Simulation summary

1. B1-phase GaN with Zn occupying 25% and Si occupying 25% of cation sites, stress-free, one quasi-random Ga24Zn12Si12N48 cell: GGA-PBEsol (remark: not checked against measurements) cell length a 4.186 angstrom